First-principles data

HSE06 on r²SCAN geometries gives an O atom (bonded to 2 In, 1 Ga and 1 Zn; to 2 In and 1 Zn without the defect; 3.41 Å from the defect) at interstitial H (charge +1; as a hydroxyl; nearest metals Ga at 2.3 Å, Zn at 2.6 Å, In at 2.8 Å, In at 2.9 Å and In at 3.0 Å) in amorphous InGaZnO4 (a-InGaZnO4) (remark: such values missed their lab check; a learned potential made the glass; includes a lasting rearrangement of the glass) a ¹⁷O quadrupolar coupling constant C_Q of 2.42 MHz.
DFT-r2SCAN predicts that an O atom (bonded to 1 In, 1 Ga and 2 Zn; 3.45 Å from the defect) at interstitial H (charge -1; as H on metal; nearest metals Ga at 1.7 Å, Zn at 1.7 Å, Ga at 2.5 Å, Zn at 2.7 Å and Ga at 3.0 Å) in non-crystalline In–Ga–Zn oxide with [In]:[Ga]:[Zn] = 1:2:1 (remark: such values missed their lab check; a learned potential made the glass; usually not the lowest form at this charge; includes a lasting rearrangement of the glass) has a ¹⁷O quadrupolar coupling constant C_Q of -4.06 MHz and an EFG tensor asymmetry of 0.23.
LAK on r²SCAN geometries predicts that an O atom (bonded to 2 In, 1 Ga and 1 Zn; 2.90 Å from the defect) at an O vacancy (charge +2; the missing O was bonded to 2 In, 1 Ga and 1 Zn; nearest metals Zn at 2.1 Å, In at 2.4 Å, Ga at 2.5 Å, In at 2.7 Å and Zn at 3.3 Å) in non-crystalline In–Ga–Zn oxide with [In]:[Ga]:[Zn] = 3:1:1 (remark: such values missed their lab check; a learned potential made the glass; includes a lasting rearrangement of the glass) has a ¹⁷O quadrupolar coupling constant C_Q of 3.23 MHz.
HSE06 on r²SCAN geometries gives an O atom (bonded to 1 In and 3 Zn; 2.99 Å from the defect) at an O vacancy (charge 0; the missing O was bonded to 1 Ga and 3 Zn; nearest metals Zn at 1.5 Å, Ga at 1.6 Å, Zn at 2.2 Å, Zn at 2.6 Å and Zn at 2.8 Å) in non-crystalline In–Ga–Zn oxide with [In]:[Ga]:[Zn] = 1:1:4 (remark: such values missed their lab check; a learned potential made the glass; includes a lasting rearrangement of the glass; the sign means little, as η is near 1) a ¹⁷O quadrupolar coupling constant C_Q of -2.31 MHz.
LAK on r²SCAN geometries predicts that an O atom (bonded to 3 Ga at 1.82 to 2.06 Å) in amorphous Ga-Zn-O with Ga:Zn = 2:1 (defect-free, melt-quenched sample 1) (remark: such values missed their lab check; a learned potential made the glass) has a ¹⁷O quadrupolar coupling constant C_Q of 4.98 MHz.
HSE06 on r²SCAN geometries predicts that an O atom (bonded to 2 Ga and 2 Zn; 2.48 Å from the defect) (the higher in coupling of 2 such) at an O vacancy holding two H (charge 0; as two H on metals; the missing O was bonded to 1 Ga and 3 Zn; nearest metals Ga at 1.8 Å, Zn at 2.0 Å, Zn at 2.2 Å, Zn at 2.2 Å and Ga at 3.0 Å) in non-crystalline In–Ga–Zn oxide with [In]:[Ga]:[Zn] = 1:3:2 (remark: such values missed their lab check; a learned potential made the glass; the sign means little, as η is near 1) has a ¹⁷O quadrupolar coupling constant C_Q of -2.88 MHz.
LAK on r²SCAN geometries gives an O atom (bonded to 3 Ga; 3.95 Å from the defect) (the higher in coupling of 2 such) at an O vacancy holding one H (charge +1; as H on metal; the missing O was bonded to 4 Ga; nearest metals Ga at 1.8 Å, Ga at 2.1 Å, Ga at 2.2 Å, Ga at 2.3 Å and Ga at 3.4 Å) in amorphous Ga2O3 (a-Ga2O3) (remark: such values missed their lab check; a learned potential made the glass) a ¹⁷O quadrupolar coupling constant C_Q of 5.68 MHz.
HSE06 on r²SCAN geometries gives an O atom (bonded to 3 In; 3.30 Å from the defect) at an O vacancy (charge +2; the missing O was bonded to 4 In; nearest metals In at 2.2 Å, In at 2.5 Å, In at 2.9 Å, In at 3.0 Å and In at 3.6 Å) in amorphous In2O3 (remark: such values missed their lab check; a learned potential made the glass) a ¹⁷O quadrupolar coupling constant C_Q of 6.26 MHz.
HSE06 on r²SCAN geometries predicts that an O atom (bonded to 3 Ga; 3.17 Å from the defect) at an O vacancy (charge +2; the missing O was bonded to 1 In and 2 Ga; nearest metals In at 2.2 Å, Ga at 2.7 Å, Ga at 2.8 Å, In at 3.3 Å and Ga at 3.5 Å) in amorphous In-Ga-Zn oxide (In:Ga:Zn = 1:4:1) (remark: such values missed their lab check; a learned potential made the glass) has a ¹⁷O quadrupolar coupling constant C_Q of 4.41 MHz.
LAK on r²SCAN geometries predicts that an O atom (bonded to 2 In and 2 Ga; 2.81 Å from the defect) at an O vacancy (charge +2; the missing O was bonded to 2 In and 2 Ga; nearest metals Ga at 2.3 Å, In at 2.3 Å, Ga at 2.6 Å, In at 2.6 Å and In at 3.4 Å) in non-crystalline In–Ga–Zn oxide with [In]:[Ga]:[Zn] = 4:2:3 (remark: such values missed their lab check; a learned potential made the glass) has a ¹⁷O quadrupolar coupling constant C_Q of 2.74 MHz.
HSE06 on r²SCAN geometries predicts that an O atom (bonded to 4 In at 2.07 to 2.30 Å) in non-crystalline In–Ga–Zn oxide with [In]:[Ga]:[Zn] = 10:1:1 (defect-free, melt-quenched sample 2) (remark: such values missed their lab check; a learned potential made the glass) has a ¹⁷O quadrupolar coupling constant C_Q of 1.45 MHz.
DFT-r2SCAN predicts that an O atom (bonded to 3 In and 1 Ga; 3.33 Å from the defect) at interstitial H (charge +1; as a hydroxyl; nearest metals In at 2.6 Å, Ga at 2.6 Å, In at 2.7 Å, Ga at 2.8 Å and In at 2.8 Å) in non-crystalline In–Ga–Zn oxide with [In]:[Ga]:[Zn] = 2:1:1 (remark: such values missed their lab check; a learned potential made the glass; the sign means little, as η is near 1) has a ¹⁷O quadrupolar coupling constant C_Q of -1.50 MHz and an EFG tensor asymmetry of 0.93.
DFT-r2SCAN gives an O atom (bonded to 2 In, 1 Ga and 1 Zn; 3.36 Å from the defect) at interstitial H (charge +1; as a hydroxyl; nearest metals Zn at 2.3 Å, Zn at 2.3 Å, Zn at 2.5 Å, In at 2.6 Å and In at 2.7 Å) in amorphous In-Ga-Zn oxide (In:Ga:Zn = 3:1:2) (remark: such values missed their lab check; a learned potential made the glass) a ¹⁷O quadrupolar coupling constant C_Q of -1.75 MHz and an EFG tensor asymmetry of 0.06.
DFT-r2SCAN predicts that an O atom (bonded to 1 In and 3 Zn; 3.61 Å from the defect) at interstitial H (charge -1; as a hydroxyl; nearest metals Zn at 2.6 Å, In at 2.7 Å, In at 2.8 Å, Zn at 2.9 Å and Zn at 2.9 Å) in amorphous In-Zn-O with In:Zn = 1:3 (remark: such values missed their lab check; a learned potential made the glass; it may ionize in a larger cell; metals trap two of the electrons, and in HSE06 such forms are almost never as stable as charge +1) has a ¹⁷O quadrupolar coupling constant C_Q of -2.44 MHz and an EFG tensor asymmetry of 0.70.
r²SCAN with semicore states predicts that an O atom (bonded to 3 Ga at 1.85 to 1.92 Å) in amorphous In-Ga-O with In:Ga = 1:5 (defect-free, melt-quenched sample 1) (remark: such values missed their lab check; a learned potential made the glass) has a ¹⁷O quadrupolar coupling constant C_Q of 4.65 MHz.
DFT-r2SCAN predicts that an O atom (bonded to 2 In and 1 Ga; 1.78 Å from the defect) at interstitial H (charge -1; as a hydroxyl; nearest metals In at 2.6 Å, In at 2.8 Å, In at 2.9 Å, Ga at 3.0 Å and In at 3.1 Å) in non-crystalline In–Ga–Zn oxide with [In]:[Ga]:[Zn] = 2:2:1 (remark: such values missed their lab check; a learned potential made the glass; the structure isn't a minimum in HSE06; metals trap two of the electrons, and in HSE06 such forms are almost never as stable as charge +1; includes a lasting rearrangement of the glass) has a ¹⁷O quadrupolar coupling constant C_Q of -3.98 MHz and an EFG tensor asymmetry of 0.54.
HSE06 on r²SCAN geometries gives an O atom (bonded to 3 In and 1 Zn; 3.90 Å from the defect) at an O vacancy holding two H (charge 0; as two H on metals; the missing O was bonded to 4 In and 1 Zn; nearest metals Zn at 1.7 Å, In at 2.4 Å, In at 2.6 Å, In at 2.7 Å and In at 2.7 Å) in amorphous In-Zn-O with In:Zn = 5:1 (remark: such values missed their lab check; a learned potential made the glass) a ¹⁷O quadrupolar coupling constant C_Q of -3.47 MHz.
r²SCAN with semicore states predicts that an O atom (bonded to 1 Ga and 2 Zn at 1.84 to 2.00 Å) in amorphous Ga-Zn oxide (Ga:Zn = 1:1) (defect-free, quenched sample 1) (remark: such values missed their lab check; a learned potential made the glass) has a ¹⁷O quadrupolar coupling constant C_Q of 5.35 MHz.
LAK on r²SCAN geometries predicts that an O atom (bonded to 2 In and 2 Zn; 3.67 Å from the defect) at interstitial H (charge -1; as H on metal; nearest metals Zn at 1.6 Å, In at 2.1 Å, In at 3.1 Å, In at 3.6 Å and Zn at 3.6 Å) in amorphous In-Zn-O with In:Zn = 2:1 (remark: such values missed their lab check; a learned potential made the glass; usually not the lowest form at this charge) has a ¹⁷O quadrupolar coupling constant C_Q of 2.50 MHz.
HSE06 on r²SCAN geometries predicts that an O atom (bonded to 1 In and 2 Ga; 3.49 Å from the defect) at interstitial H (charge +1; as a hydroxyl; nearest metals Zn at 2.4 Å, Ga at 2.5 Å, In at 2.6 Å, In at 2.9 Å and Ga at 3.0 Å) in non-crystalline In–Ga–Zn oxide with [In]:[Ga]:[Zn] = 3:2:1 (remark: such values missed their lab check; a learned potential made the glass) has a ¹⁷O quadrupolar coupling constant C_Q of 4.75 MHz.
LAK on r²SCAN geometries predicts that an O atom (bonded to 1 Ga and 3 Zn; 3.49 Å from the defect) at interstitial H (charge -1; as a hydroxyl; nearest metals Zn at 2.3 Å, Zn at 2.4 Å, Ga at 2.6 Å, Ga at 2.6 Å and Ga at 2.9 Å) in amorphous Ga-Zn oxide (Ga:Zn = 1:2) (remark: such values missed their lab check; a learned potential made the glass; metals trap two of the electrons, and in HSE06 such forms are almost never as stable as charge +1; the sign means little, as η is near 1) has a ¹⁷O quadrupolar coupling constant C_Q of -2.74 MHz.
LAK on r²SCAN geometries predicts that an O atom (bonded to 3 In and 1 Ga; 3.92 Å from the defect) at an O vacancy holding one H (charge -1; as H on metal; the missing O was bonded to 3 In and 1 Ga; nearest metals In at 1.6 Å, In at 1.7 Å, In at 2.5 Å, In at 3.3 Å and In at 3.4 Å) in non-crystalline In–Ga–Zn oxide with [In]:[Ga]:[Zn] = 4:1:1 (remark: such values missed their lab check; a learned potential made the glass; it may ionize in a larger cell; metals trap two of the electrons, and in HSE06 such forms are almost never as stable as charge +1) has a ¹⁷O quadrupolar coupling constant C_Q of 3.54 MHz.
DFT-r2SCAN predicts that an O atom (bonded to 3 In at 2.03 to 2.17 Å) in non-crystalline In–Ga–Zn oxide with [In]:[Ga]:[Zn] = 5:1:3 (defect-free, melt-quenched sample 4) (remark: such values missed their lab check; a learned potential made the glass) has a ¹⁷O quadrupolar coupling constant C_Q of 4.63 MHz and an EFG tensor asymmetry of 0.74.
r²SCAN with semicore states predicts that an O atom (bonded to 3 Ga at 1.84 to 1.94 Å) (the highest in coupling of 3 such) in amorphous Ga-Zn-O with Ga:Zn = 5:1 (defect-free, melt-quenched sample 1) (remark: such values missed their lab check; a learned potential made the glass) has a ¹⁷O quadrupolar coupling constant C_Q of 6.74 MHz.
DFT-r2SCAN predicts that an O atom (bonded to 2 In and 1 Zn; 3.09 Å from the defect) at interstitial H (charge -1; as H on metal; nearest metals Zn at 1.6 Å, Zn at 1.9 Å, Zn at 2.1 Å, Zn at 2.3 Å and Zn at 3.0 Å) in amorphous In-Ga-Zn oxide (In:Ga:Zn = 2:1:3) (remark: such values missed their lab check; a learned potential made the glass; usually not the lowest form at this charge) has a ¹⁷O quadrupolar coupling constant C_Q of 4.15 MHz and an EFG tensor asymmetry of 0.80.
HSE06 on r²SCAN geometries gives an O atom (bonded to 1 Ga and 2 Zn; to 1 In, 1 Ga and 1 Zn without the defect; 2.22 Å from the defect) at an O vacancy (charge 0; the missing O was bonded to 1 In, 1 Ga and 2 Zn; nearest metals Ga at 1.5 Å, In at 2.0 Å, Zn at 2.1 Å, Zn at 2.8 Å and Zn at 2.9 Å) in non-crystalline In–Ga–Zn oxide with [In]:[Ga]:[Zn] = 5:1:6 (remark: such values missed their lab check; a learned potential made the glass) a ¹⁷O quadrupolar coupling constant C_Q of 4.60 MHz.
r²SCAN with semicore states predicts that an O atom (bonded to 2 In and 2 Ga at 1.91 to 2.19 Å) in amorphous In-Ga oxide (In:Ga = 2:1) (defect-free, quenched sample 1) (remark: such values missed their lab check; a learned potential made the glass) has a ¹⁷O quadrupolar coupling constant C_Q of 3.29 MHz.
HSE06 on r²SCAN geometries gives an O atom (bonded to 2 In and 2 Ga; 2.88 Å from the defect) at an O vacancy holding one H (charge -1; as H on metal; the missing O was bonded to 4 In; nearest metals In at 2.1 Å, In at 2.3 Å, In at 2.3 Å, In at 2.6 Å and Ga at 3.1 Å) in amorphous In-Ga-O with In:Ga = 1:1 (remark: such values missed their lab check; a learned potential made the glass; it may ionize in a larger cell; metals trap two of the electrons, and in HSE06 such forms are almost never as stable as charge +1) a ¹⁷O quadrupolar coupling constant C_Q of -1.84 MHz.
LAK on r²SCAN geometries gives an O atom (bonded to 2 In and 1 Zn; 3.61 Å from the defect) at interstitial H (charge -1; as a hydroxyl; nearest metals Zn at 2.3 Å, Zn at 2.4 Å, In at 2.5 Å, Ga at 2.6 Å and Ga at 2.8 Å) in non-crystalline In–Ga–Zn oxide with [In]:[Ga]:[Zn] = 1:1:2 (remark: such values missed their lab check; a learned potential made the glass; it may ionize in a larger cell; metals trap two of the electrons, and in HSE06 such forms are almost never as stable as charge +1) a ¹⁷O quadrupolar coupling constant C_Q of 4.53 MHz.
HSE06 on r²SCAN geometries gives an O atom (bonded to 4 Zn at 1.84 to 2.08 Å) in amorphous Ga-Zn-O with Ga:Zn = 1:5 (defect-free, melt-quenched sample 2) (remark: such values missed their lab check; a learned potential made the glass) a ¹⁷O quadrupolar coupling constant C_Q of 1.55 MHz.
DFT-r2SCAN predicts that an O atom (bonded to 2 In and 2 Zn at 1.94 to 2.20 Å) in amorphous In-Zn-O with In:Zn = 1:2 (defect-free, melt-quenched sample 2) (remark: such values missed their lab check; a learned potential made the glass; the sign means little, as η is near 1) has a ¹⁷O quadrupolar coupling constant C_Q of -1.31 MHz and an EFG tensor asymmetry of 0.96.
HSE06 on r²SCAN geometries gives an O atom (bonded to 3 In and 1 Ga at 1.93 to 2.29 Å) in amorphous In-Ga-O with In:Ga = 3:1 (defect-free, melt-quenched sample 4) (remark: such values missed their lab check; a learned potential made the glass) a ¹⁷O quadrupolar coupling constant C_Q of 2.85 MHz.